| compound | case | functional | remark | result |
|---|---|---|---|---|
| BAs (F-43m) with C on 6.25% of the B sites (2.3×10²¹ cm⁻³) | periodic array of neutral dopants, at the undoped r2SCAN lattice, no spin-orbit coupling | r²SCAN | not checked against measurements | shift of the valence band edge on doping (aligned at the host's cores) -0.131 eV; spectral weight kept by the valence band edge 98 %; share of the valence band edge on C 3.0 %; shift of the conduction band edge on doping (aligned at the host's cores) -0.214 eV; spectral weight kept by the conduction band edge 87 %; share of the conduction band edge on C 9.4 % |
| Pmc21 MgZnO₂ doped with 1.3×10^21 cm^-3 Sb on Mg sites (6.25% substitution) | ordered alloy host, neutral dopants in a periodic supercell, lattice fixed at undoped r2SCAN values, C_s site, without spin-orbit coupling | LAK on r²SCAN geometries | not checked against measurements; another form is close in energy, and other methods may prefer it | shift of the valence band edge on doping (aligned at the host's cores) -0.032 eV; spectral weight kept by the valence band edge 87 %; share of the valence band edge on Sb 0.1 %; shift of the conduction band edge on doping (aligned at the host's cores) 0.301 eV; spectral weight kept by the conduction band edge 80 %; share of the conduction band edge on Sb 9.2 % |
| 2H-phase MoTe₂ (P63/mmc) with 1% O-for-Te substitution (dopant concentration 2.6×10²⁰ cm⁻³) | bulk layered host at its undoped r2SCAN+rVV10 lattice constants, regularly spaced neutral dopants, without spin-orbit effects | TASK on r²SCAN+rVV10 geometries | not checked against measurements | shift of the valence band edge on doping (aligned at the host's cores) 0.037 eV; spectral weight kept by the valence band edge 95 %; share of the valence band edge on O 1.1 %; shift of the conduction band edge on doping (aligned at the host's cores) 0.019 eV; spectral weight kept by the conduction band edge 95 %; share of the conduction band edge on O 0.2 % |
| F-43m BP host with carbon incorporated at 1.56% of the phosphorus lattice positions (6.7×10²⁰ cm⁻³) | without spin-orbit coupling, periodic arrangement of neutral dopant atoms, undoped bulk r2SCAN cell dimensions | LAK on r²SCAN geometries | not checked against measurements | shift of the valence band edge on doping (aligned at the host's cores) 0.070 eV; spectral weight kept by the valence band edge 98 %; share of the valence band edge on C 1.5 %; shift of the conduction band edge on doping (aligned at the host's cores) 0.052 eV; spectral weight kept by the conduction band edge 99 %; share of the conduction band edge on C 0.1 % |
| F-43m InSb host with carbon incorporated at 3.12% of the antimony lattice positions (4.5×10²⁰ cm⁻³) | regular array of uncharged dopant atoms, r2SCAN+rVV10-optimized cell of the undoped host, spin-orbit effects omitted | LAK on r²SCAN geometries | not checked against measurements | shift of the valence band edge on doping (aligned at the host's cores) 0.016 eV; spectral weight kept by the valence band edge 96 %; share of the valence band edge on C 1.2 %; shift of the conduction band edge on doping (aligned at the host's cores) -0.230 eV; spectral weight kept by the conduction band edge 83 %; share of the conduction band edge on C 2.9 % |
| BAs (F-43m) with Si on 3.12% of the B sites (1.1×10²¹ cm⁻³) | periodic array of neutral dopants, at the undoped r2SCAN lattice, no spin-orbit coupling | LAK on r²SCAN geometries | not checked against measurements | shift of the valence band edge on doping (aligned at the host's cores) -0.048 eV; spectral weight kept by the valence band edge 99 %; share of the valence band edge on Si 1.2 %; shift of the conduction band edge on doping (aligned at the host's cores) -0.120 eV; spectral weight kept by the conduction band edge 99 %; share of the conduction band edge on Si 4.4 % |
| F-43m BAs host with beryllium incorporated at 1.56% of the boron lattice positions (5.7×10²⁰ cm⁻³) | without spin-orbit coupling, periodic arrangement of neutral dopant atoms, undoped bulk r2SCAN cell dimensions | LAK on r²SCAN geometries | not checked against measurements | shift of the valence band edge on doping (aligned at the host's cores) 0.090 eV; spectral weight kept by the valence band edge 96 %; share of the valence band edge on Be 1.8 %; shift of the conduction band edge on doping (aligned at the host's cores) 0.040 eV; spectral weight kept by the conduction band edge 99 %; share of the conduction band edge on Be 0.4 % |
| F-43m CdTe host with aluminum incorporated at 6.25% of the cadmium lattice positions (9.0×10²⁰ cm⁻³) | regular array of uncharged dopant atoms, r2SCAN+rVV10-optimized cell of the undoped host, spin-orbit effects omitted | LAK on r²SCAN geometries | not checked against measurements | shift of the valence band edge on doping (aligned at the host's cores) -0.109 eV; spectral weight kept by the valence band edge 94 %; share of the valence band edge on Al 0.2 %; shift of the conduction band edge on doping (aligned at the host's cores) -0.136 eV; spectral weight kept by the conduction band edge 97 %; share of the conduction band edge on Al 3.7 % |
| F-43m GaSb host with zinc incorporated at 3.12% of the gallium lattice positions (5.5×10²⁰ cm⁻³) | regular array of uncharged dopant atoms, r2SCAN+rVV10-optimized cell of the undoped host, spin-orbit effects omitted | LAK on r²SCAN geometries | not checked against measurements | shift of the valence band edge on doping (aligned at the host's cores) 0.073 eV; spectral weight kept by the valence band edge 99 %; share of the valence band edge on Zn 1.2 %; shift of the conduction band edge on doping (aligned at the host's cores) 0.063 eV; spectral weight kept by the conduction band edge 97 %; share of the conduction band edge on Zn 0.4 % |
| Si_Mg-doped MgZnO₂ (Pmc2_1, 3.12% of Mg sites, 6.6×10^20 cm^-3) | ordered-alloy model without spin-orbit coupling, periodic arrangement of neutral dopant atoms, undoped bulk r2SCAN cell dimensions | LAK on r²SCAN geometries | not checked against measurements | shift of the valence band edge on doping (aligned at the host's cores) -0.002 eV; spectral weight kept by the valence band edge 89 %; share of the valence band edge on Si 0.0 %; shift of the conduction band edge on doping (aligned at the host's cores) -0.105 eV; spectral weight kept by the conduction band edge 97 %; share of the conduction band edge on Si 0.8 % |
| F-43m InSb host with germanium incorporated at 3.12% of the indium lattice positions (4.5×10²⁰ cm⁻³) | regular array of uncharged dopant atoms, r2SCAN+rVV10-optimized cell of the undoped host, spin-orbit effects omitted | r²SCAN | not checked against measurements; the doped cell's gap is inverted | shift of the valence band edge on doping (aligned at the host's cores) -0.032 eV; spectral weight kept by the valence band edge 99 %; share of the valence band edge on Ge 0.3 %; shift of the conduction band edge on doping (aligned at the host's cores) -0.228 eV; spectral weight kept by the conduction band edge 78 %; share of the conduction band edge on Ge 5.3 % |
| 4H-SiC (P63mc) doped with 7.6×10²⁰ cm⁻³ V (1.56% of the Si sublattice) | dopants: neutral and periodic, site: quasi-cubic, neighbors: 4 C, lattice: undoped r2SCAN, site symmetry: m, SOC: off | HSE06 on r²SCAN geometries | not checked against measurements; another form is close in energy, and other methods may prefer it | shift of the valence band edge on doping (aligned at the host's cores) -0.052 eV; spectral weight kept by the valence band edge 95 %; share of the valence band edge on V 0.9 %; spin splitting of the valence band edge (minority minus majority) 0.004 eV; shift of the conduction band edge on doping (aligned at the host's cores) -0.049 eV; spectral weight kept by the conduction band edge 64 % |
| Zn2SnO4 (P4122) with Ti on 6.25% of the Zn sites (1.5×10²¹ cm⁻³) | periodic array of neutral dopants, site beside 6 O, at the undoped r2SCAN lattice, site symmetry 2, no spin-orbit coupling | TASK on r²SCAN geometries | not checked against measurements | shift of the valence band edge on doping (aligned at the host's cores) -0.097 eV; spectral weight kept by the valence band edge 87 %; share of the valence band edge on Ti 0.2 %; spin splitting of the valence band edge (minority minus majority) 0.002 eV; shift of the conduction band edge on doping (aligned at the host's cores) -0.051 eV; spectral weight kept by the conduction band edge 95 % |
| 2H-phase MoTe₂ (P63/mmc) with 4.17% Ru-for-Mo substitution (dopant concentration 5.4×10²⁰ cm⁻³) | 3D bulk layered phase, charge-neutral ordered dopants, undoped r2SCAN+rVV10 cell, mm2 dopant site, no spin-orbit | r²SCAN on r²SCAN+rVV10 geometries | not checked against measurements; another form is close in energy, and other methods may prefer it | shift of the valence band edge on doping (aligned at the host's cores) -0.062 eV; spectral weight kept by the valence band edge 86 %; share of the valence band edge on Ru 3.5 %; shift of the conduction band edge on doping (aligned at the host's cores) -0.008 eV; spectral weight kept by the conduction band edge 75 %; share of the conduction band edge on Ru 4.8 % |
| 2H-MoTe2 (P63/mmc) with Br on 6.25% of the Te sites (1.6×10²¹ cm⁻³) | bulk layered crystal, periodic array of neutral dopants, at the undoped r2SCAN+rVV10 lattice, site symmetry m, no spin-orbit coupling | HSE06 on r²SCAN+rVV10 geometries | not checked against measurements; another form is close in energy, and other methods may prefer it | shift of the valence band edge on doping (aligned at the host's cores) -0.096 eV; spectral weight kept by the valence band edge 92 %; share of the valence band edge on Br 0.5 %; spin splitting of the valence band edge (minority minus majority) 0.054 eV |